DFT results

CaC2 [P-1, No. 2] was studied in r²SCAN, where its crystal density equals 2.44 g/cm^3, its energy relative to competing phases equals 91 meV per atom and its cohesive energy (E_coh) equals 5.91 eV/atom. Experimentally, CaC2 (tetragonal, I4/mmm) has a density of 2.22 g/cm³ (298 K).
Within r²SCAN, TiWN2 [P4/mmm, No. 123] is found to have a crystal density of 10.96 g/cm^3, an energy relative to competing phases of 321 meV per atom and a D(EF) of 0.50 per eV per atom.